According to RPBE, a Si dangling bond (backed by three Si, a centre of the Pb family) near the interface of model 2 of the SiO$_2$/Si(001) interface (1.2 Å into the Si from interface 2, total charge 0, reaction: Si• + H2 → Si-H + H) (remark: one path at one site in one model; the released atom ends up bonded, not free; the same calculation in HSE06 missed its lab check) has a barrier for the forward reaction of 0.34 eV, a backward barrier of 0.44 eV and a ΔE = E$_{final}$ − E$_{initial}$ of -0.10 eV. At the HISS level, oxygen vacancy (V_O) in the vicinity of the Si$_4$O$_5$N$_2$/Si(001) interface (4.7 Å into the amorphous Si4O5N2 from interface 1, total charge 0, reaction: among the atoms of Si-Si + H2, a step that breaks H-H and forms Si-H and Si-H) (remark: one path at one site in one model; a more direct path may be much lower; may include a change elsewhere in the stack; not checked against measurements) shows a barrier for the forward reaction of 1.16 eV and a backward barrier of 4.22 eV. According to HISS, a regular Al-O bond near the interface of amorphous Al2O3 on amorphous In3GaZn2O8 (0.0 Å into the amorphous Al2O3 from interface 1, total charge 0, reaction: among the atoms of Al-O + HF, a step that breaks Zn-O, Zn-O, O-H, O-Al and Al-O and forms Ga-O, Zn-O, Zn-O, Zn-O, O-H and Al-O) (remark: one path at one site in one model; a more direct path may be much lower; may include a change elsewhere in the stack; not checked against measurements) has a barrier for the forward reaction of 0.62 eV and a backward barrier of 0.83 eV. According to r²SCAN, a •Si≡SiO2 dangling-bond center close to the interface between SiO$_2$ and (110)-oriented Si$_{0.75}$Ge$_{0.25}$ biaxially strained to Si (1.4 Å into the amorphous SiO2 from interface 1, total charge 0, reaction: Si-H → H in one of that atom's back bonds) (remark: one path at one site in one model; the bonds that change differ from those named; a lower spin state wasn't relaxed; the same calculation in HSE06 missed its lab check) has a barrier for the forward reaction of 2.62 eV and a backward barrier of 0.87 eV. At the RPBE level, a regular Si-O bond near the interface of Al2O3 on Si(001) (0.0 Å into the Si from interface 1, the upper (001) face of Si against Al2O3, total charge 0, reaction: Si-O + H2 → Si-H + H-O) (remark: one path at one site in one model; not checked against measurements) shows a barrier for the forward reaction of 2.28 eV, a backward barrier of 0.42 eV and a ΔE = E$_{final}$ − E$_{initial}$ of 1.86 eV. According to r²SCAN, Si_2O≡Si dangling bond near the interface in Si(001)/SiO$_2$/HfO$_2$ (0.5 Å into the Si from interface 4, the lower (001) face of Si against SiO2, total charge 0, reaction: Si-H → bare Si + H on a nearby anion) (remark: one path at one site in one model; the same calculation in HSE06 missed its lab check) has a barrier for the forward reaction of 2.64 eV. At the RPBE level, a Si dangling bond with three C back bonds near the interface of SiO$_2$ on 4H-SiC{0001} polar faces (0.8 Å into the 4H-SiC from interface 1, the Si face, (0001), of 4H-SiC against SiO2, total charge 0, reaction: Si-H → H in one of that atom's back bonds) (remark: one path at one site in one model; the same calculation in HSE06 missed its lab check) shows a barrier for the forward reaction of 3.15 eV, a backward barrier of 0.16 eV and a ΔE = E$_{final}$ − E$_{initial}$ of 2.99 eV. According to HISS, an unbroken, regular In-O bond in the vicinity of the a-SiO$_2$-on-a-InGaZnO$_4$ interface (model no. 2) (0.4 Å into the amorphous SiO2 from interface 1, total charge 0, reaction: In-O + HF → In-F + H-O) (remark: one path at one site in one model; the bonds that change differ from those named; not checked against measurements) has a barrier for the forward reaction of 1.53 eV, a backward barrier of 0.11 eV and a ΔE = E$_{final}$ − E$_{initial}$ of 1.42 eV.